Relaxed structures from a DFT study of the etch step (*O)SiF3 + HF(g) + NH3(g) → *OH + NH3(g) + SiF4(g) (HF breaking the last Si-O back bond, with NH3 as the proton's relay; once the site has reacted with 1 HF) on α-quartz SiO2(0001) with 9.7 geminal silanols per nm²

They can include metastable forms and reference structures, such as a clean host or a free molecule. Learned potentials proposed many of the starting structures, and made any amorphous part.

A slab (F4H31NO82Si35), relaxed in r2SCAN+rVV10 with the first 56 atoms held:
153
Lattice="12.8783 0 0 -6.4392 11.153 0 0 0 27.5" pbc="T T F"
O 4.898 0.035 6
H 0.004 0.703 6.009
O 0.299 1.628 6
H 8.283 2.296 6.009
O 8.578 3.221 6
H 3.683 3.89 6.009
O 3.978 4.815 6
H -0.916 5.483 6.009
O -0.621 6.408 6
H 7.363 7.076 6.009
O 7.658 8.001 6
H 2.764 8.669 6.009
O 3.058 9.595 6
H -1.836 10.263 6.009
H 6.634 0.006 6.192
H 2.035 1.599 6.192
H 10.314 3.192 6.192
H 5.714 4.786 6.192
H 1.115 6.379 6.192
H -3.484 7.972 6.192
H 4.794 9.565 6.192
O 7.541 0.274 6.441
O 2.942 1.867 6.441
O -1.658 3.46 6.441
O 6.621 5.053 6.441
O 2.022 6.647 6.441
O -2.578 8.24 6.441
O 5.701 9.833 6.441
Si 4.106 0.968 7.098
Si -0.493 2.562 7.098
Si 7.786 4.155 7.098
Si 3.187 5.748 7.098
Si -1.413 7.341 7.098
Si 6.866 8.935 7.098
Si 2.267 10.528 7.098
O 9.677 0.513 7.697
O 5.077 2.107 7.697
O 0.478 3.7 7.697
O 8.757 5.293 7.697
O 4.157 6.887 7.697
O -0.442 8.48 7.697
O -5.042 10.073 7.697
O -0.869 1.538 8.291
O 7.41 3.131 8.291
O 2.81 4.724 8.291
O -1.789 6.317 8.291
O 6.49 7.911 8.291
O 1.891 9.504 8.291
O -2.709 11.097 8.291
Si 10.744 0.739 8.89
Si 6.144 2.333 8.89
Si 1.545 3.926 8.89
Si -3.054 5.519 8.89
Si 5.225 7.113 8.89
Si 0.625 8.706 8.89
Si -3.974 10.299 8.89
O 4.803 10.468 9.449
O 6.628 0.916 9.489
O 2.05 2.514 9.489
O 10.302 4.102 9.487
O 5.708 5.703 9.506
O 1.085 7.295 9.522
O -3.494 8.881 9.473
O 10.042 1.559 10.083
O 5.471 3.164 10.098
O 0.865 4.757 10.09
O 9.133 6.38 10.095
O 4.531 7.946 10.087
O -0.076 9.547 10.08
O -4.651 11.132 10.097
Si 1.734 1.479 10.689
Si 9.983 3.056 10.678
Si 5.417 4.656 10.705
Si 0.83 6.239 10.723
Si -3.728 7.878 10.715
Si 4.478 9.449 10.654
Si -0.137 11.037 10.687
O 4.841 0.132 11.322
O 0.25 1.703 11.282
O 8.508 3.28 11.283
O 3.949 4.839 11.342
O 3.009 9.71 11.265
O -0.612 6.402 11.426
O 7.77 8.233 11.49
O -1.797 3.252 11.841
O 1.972 6.458 11.846
O -2.532 8.098 11.768
O 5.586 9.683 11.804
O 7.392 0.076 11.869
O 2.814 1.668 11.882
O 6.53 4.873 11.861
Si -0.465 2.581 12.442
Si 2.313 10.579 12.434
Si 4.104 0.939 12.514
Si 7.837 4.148 12.472
Si 3.248 5.721 12.505
Si -1.332 7.343 12.525
Si 6.864 9.047 12.541
O 0.553 3.711 12.949
O 9.738 0.583 12.959
O 8.917 5.205 13.024
O 4.316 6.793 13.046
O -0.259 8.419 13.078
O 5.12 2.002 13.171
O -5.187 10.364 13.181
H -5.795 11.074 13.465
O -0.828 1.585 13.668
O 7.414 3.179 13.694
O 1.989 9.646 13.713
O -2.748 11.06 13.686
O 2.794 4.81 13.756
O -1.87 6.543 13.811
O 6.409 8.158 13.783
Si 10.751 0.783 14.217
Si 1.489 3.982 14.246
F -3.83 8.634 14.205
Si -3.006 5.496 14.314
Si 5.242 7.183 14.321
Si 0.774 8.746 14.276
Si 6.138 2.44 14.351
Si -3.717 10.164 14.594
O -2.067 4.259 14.808
O 4.947 10.596 14.81
O 1.89 2.57 14.885
H 6.613 0.246 15.049
O 6.076 5.987 15
O 1.493 7.488 14.98
H 1.08 6.601 15.129
H 4.515 9.768 15.092
O 6.726 1.202 15.238
H 10.417 3.435 15.151
O 0.655 4.988 15.242
H 5.721 5.089 15.207
H 8.997 1.626 15.315
O 9.961 1.714 15.313
H -0.302 4.785 15.266
H 3.342 7.786 15.326
O -0.007 9.715 15.345
O 5.442 3.492 15.363
H 8.019 6.16 15.369
O 4.291 8.014 15.36
O 8.964 6.011 15.538
H -0.959 9.564 15.467
F -4.782 10.833 15.545
H 2.456 2.545 15.692
F -2.627 9.883 15.82
H 4.671 3.202 15.935
F 3.596 2.609 16.822
H 5.807 0.817 17.029
H -1.956 11.002 17.241
H 4.265 1.595 17.277
N 4.935 0.707 17.555
H 5.125 0.662 18.548

A slab (F4H31NO82Si35), relaxed in r2SCAN+rVV10 with the first 56 atoms held:
153
Lattice="12.8783 0 0 -6.4392 11.153 0 0 0 27.5" pbc="T T F"
O 4.898 0.035 6
H 0.004 0.703 6.009
O 0.299 1.628 6
H 8.283 2.296 6.009
O 8.578 3.221 6
H 3.683 3.89 6.009
O 3.978 4.815 6
H -0.916 5.483 6.009
O -0.621 6.408 6
H 7.363 7.076 6.009
O 7.658 8.001 6
H 2.764 8.669 6.009
O 3.058 9.595 6
H -1.836 10.263 6.009
H 6.634 0.006 6.192
H 2.035 1.599 6.192
H 10.314 3.192 6.192
H 5.714 4.786 6.192
H 1.115 6.379 6.192
H -3.484 7.972 6.192
H 4.794 9.565 6.192
O 7.541 0.274 6.441
O 2.942 1.867 6.441
O -1.658 3.46 6.441
O 6.621 5.053 6.441
O 2.022 6.647 6.441
O -2.578 8.24 6.441
O 5.701 9.833 6.441
Si 4.106 0.968 7.098
Si -0.493 2.562 7.098
Si 7.786 4.155 7.098
Si 3.187 5.748 7.098
Si -1.413 7.341 7.098
Si 6.866 8.935 7.098
Si 2.267 10.528 7.098
O 9.677 0.513 7.697
O 5.077 2.107 7.697
O 0.478 3.7 7.697
O 8.757 5.293 7.697
O 4.157 6.887 7.697
O -0.442 8.48 7.697
O -5.042 10.073 7.697
O -0.869 1.538 8.291
O 7.41 3.131 8.291
O 2.81 4.724 8.291
O -1.789 6.317 8.291
O 6.49 7.911 8.291
O 1.891 9.504 8.291
O -2.709 11.097 8.291
Si 10.744 0.739 8.89
Si 6.144 2.333 8.89
Si 1.545 3.926 8.89
Si -3.054 5.519 8.89
Si 5.225 7.113 8.89
Si 0.625 8.706 8.89
Si -3.974 10.299 8.89
O 6.627 0.911 9.48
O 2.046 2.516 9.497
O 10.29 4.11 9.513
O 5.715 5.697 9.478
O 1.079 7.282 9.491
O -3.49 8.887 9.484
O 4.797 10.47 9.465
O 10.058 1.573 10.089
O 5.479 3.164 10.102
O 0.86 4.756 10.094
O 9.135 6.385 10.092
O 4.52 7.939 10.082
O -0.064 9.533 10.089
O -4.656 11.134 10.091
Si 1.737 1.474 10.692
Si 10.009 3.06 10.713
Si 5.439 4.664 10.689
Si 0.825 6.247 10.706
Si -3.732 7.877 10.722
Si 4.464 9.439 10.662
Si -0.131 11.028 10.678
O 4.827 0.087 11.281
O 0.264 1.693 11.308
O 3.975 4.861 11.334
O 2.99 9.699 11.263
O 8.549 3.264 11.372
O -0.599 6.435 11.438
O 7.759 8.216 11.487
O -1.738 3.274 11.849
O 6.571 4.911 11.816
O 1.982 6.49 11.807
O -2.549 8.095 11.794
O 5.561 9.64 11.826
O 7.391 0.085 11.86
O 2.83 1.66 11.876
Si 2.31 10.585 12.432
Si 4.127 0.918 12.473
Si -0.43 2.575 12.477
Si 7.847 4.196 12.497
Si 3.269 5.782 12.459
Si -1.326 7.37 12.541
Si 6.866 9.037 12.547
O 9.763 0.576 12.932
O 0.646 3.641 13.015
O 8.933 5.254 13.035
O 4.326 6.873 12.983
O 5.187 1.979 13.058
O -0.282 8.468 13.106
O -5.186 10.355 13.137
H -5.802 11.04 13.453
O -0.825 1.594 13.704
O 2.829 4.9 13.736
O 1.984 9.664 13.719
O -2.706 11.079 13.685
O 7.343 3.329 13.763
O -1.832 6.548 13.828
O 6.45 8.129 13.803
Si 10.74 0.784 14.219
Si 6.142 2.396 14.296
Si 1.585 4.02 14.283
Si -2.976 5.507 14.323
Si 5.234 7.189 14.291
Si 0.763 8.784 14.3
F -3.771 8.704 14.351
Si -3.628 10.239 14.681
O -2.053 4.25 14.796
O 4.94 10.596 14.812
O 6.001 5.917 14.932
O 2.3 2.762 15.002
O 1.482 7.502 14.968
O 6.935 1.214 15.062
H 10.415 3.433 15.142
H 4.502 9.779 15.107
H 6.649 0.284 15.19
H 4.225 3.154 15.17
H 5.57 5.084 15.188
H 1.059 6.634 15.151
H 8.956 1.59 15.292
O 9.92 1.714 15.286
O 5.186 3.241 15.336
H -0.279 4.741 15.251
O 0.679 4.944 15.283
H 3.341 7.782 15.316
H 8.072 6.191 15.393
O 4.292 7.997 15.351
O 0.029 9.748 15.401
F -4.761 10.969 15.491
O 9.009 6.018 15.562
H -0.897 9.585 15.634
H 2.047 2.5 15.933
F -2.583 10.067 15.929
H 4.934 1.946 17.185
H 4.36 0.414 17.351
F 2.01 2.173 17.437
H 2.987 1.819 17.604
N 4.306 1.356 17.725
H 4.632 1.336 18.683

A slab (F4H31NO82Si35), relaxed in r2SCAN+rVV10 with the first 56 atoms held:
153
Lattice="12.8783 0 0 -6.4392 11.153 0 0 0 27.5" pbc="T T F"
O 4.898 0.035 6
H 0.004 0.703 6.009
O 0.299 1.628 6
H 8.283 2.296 6.009
O 8.578 3.221 6
H 3.683 3.89 6.009
O 3.978 4.815 6
H -0.916 5.483 6.009
O -0.621 6.408 6
H 7.363 7.076 6.009
O 7.658 8.001 6
H 2.764 8.669 6.009
O 3.058 9.595 6
H -1.836 10.263 6.009
H 6.634 0.006 6.192
H 2.035 1.599 6.192
H 10.314 3.192 6.192
H 5.714 4.786 6.192
H 1.115 6.379 6.192
H -3.484 7.972 6.192
H 4.794 9.565 6.192
O 7.541 0.274 6.441
O 2.942 1.867 6.441
O -1.658 3.46 6.441
O 6.621 5.053 6.441
O 2.022 6.647 6.441
O -2.578 8.24 6.441
O 5.701 9.833 6.441
Si 4.106 0.968 7.098
Si -0.493 2.562 7.098
Si 7.786 4.155 7.098
Si 3.187 5.748 7.098
Si -1.413 7.341 7.098
Si 6.866 8.935 7.098
Si 2.267 10.528 7.098
O 9.677 0.513 7.697
O 5.077 2.107 7.697
O 0.478 3.7 7.697
O 8.757 5.293 7.697
O 4.157 6.887 7.697
O -0.442 8.48 7.697
O -5.042 10.073 7.697
O -0.869 1.538 8.291
O 7.41 3.131 8.291
O 2.81 4.724 8.291
O -1.789 6.317 8.291
O 6.49 7.911 8.291
O 1.891 9.504 8.291
O -2.709 11.097 8.291
Si 10.744 0.739 8.89
Si 6.144 2.333 8.89
Si 1.545 3.926 8.89
Si -3.054 5.519 8.89
Si 5.225 7.113 8.89
Si 0.625 8.706 8.89
Si -3.974 10.299 8.89
O 6.622 0.913 9.484
O 2.05 2.523 9.508
O 10.306 4.103 9.48
O 5.704 5.695 9.482
O 1.089 7.295 9.514
O -3.488 8.888 9.489
O 4.804 10.473 9.473
O 10.042 1.564 10.078
O 5.471 3.162 10.099
O 0.853 4.766 10.084
O 9.142 6.383 10.096
O 4.508 7.934 10.074
O -0.079 9.544 10.083
O -4.645 11.143 10.094
Si 1.746 1.481 10.708
Si 9.99 3.058 10.673
Si 5.414 4.66 10.689
Si 0.827 6.247 10.719
Si -3.739 7.878 10.724
Si 4.448 9.432 10.655
Si -0.134 11.036 10.688
O 2.966 9.692 11.232
O 4.849 0.131 11.337
O 0.267 1.708 11.314
O 8.509 3.28 11.269
O 3.95 4.846 11.334
O -0.607 6.452 11.431
O 7.74 8.206 11.47
O -1.789 3.267 11.832
O 6.539 4.909 11.824
O 1.97 6.462 11.841
O -2.573 8.096 11.82
O 5.517 9.597 11.848
O 7.4 0.089 11.859
O 2.84 1.683 11.892
Si 7.848 4.19 12.429
Si 2.315 10.576 12.418
Si 4.153 0.99 12.517
Si -0.46 2.602 12.454
Si 3.245 5.724 12.495
Si -1.333 7.371 12.543
Si 6.859 9.037 12.537
O 9.787 0.552 12.909
O 8.943 5.258 12.938
O 0.55 3.747 12.953
O 4.311 6.804 13.032
O 5.195 2.058 13.124
O -0.296 8.458 13.138
O -5.196 10.342 13.095
H -5.792 11.013 13.467
O -0.852 1.651 13.702
O 7.435 3.308 13.709
O 2.799 4.81 13.746
O 1.998 9.639 13.696
O -2.673 11.146 13.738
O -1.849 6.533 13.824
O 6.481 8.085 13.79
Si 10.742 0.799 14.205
Si 6.248 2.394 14.32
Si 1.5 3.981 14.254
Si -3.042 5.531 14.268
Si 5.238 7.185 14.299
Si 0.795 8.754 14.298
F -3.632 8.825 14.57
O 4.971 10.628 14.809
O 7.045 1.132 14.939
O 1.956 2.592 14.898
O -2.265 4.27 14.901
O 1.517 7.468 14.948
Si -3.482 10.377 14.854
O 5.882 5.859 15
H 6.718 0.23 15.137
H 10.219 3.397 15.114
H 1.095 6.594 15.128
H 4.533 9.808 15.098
H 6.84 5.882 15.173
H 8.914 1.52 15.25
O 9.873 1.701 15.258
O 0.674 4.972 15.275
H 8.741 7.154 15.304
H 3.365 7.803 15.326
O 4.314 8.03 15.343
H 5.402 4.147 15.392
H -0.272 4.763 15.355
O 8.836 6.198 15.382
O 0.109 9.718 15.432
O 5.5 3.184 15.522
F -4.745 10.99 15.535
H -0.775 9.542 15.77
H 1.815 2.426 15.866
F -2.463 10.317 16.1
H 4.701 2.338 17.081
F 1.79 2.225 17.419
H 2.81 2.059 17.626
H 4.392 0.852 17.721
N 4.18 1.839 17.807
H 4.514 2.153 18.71
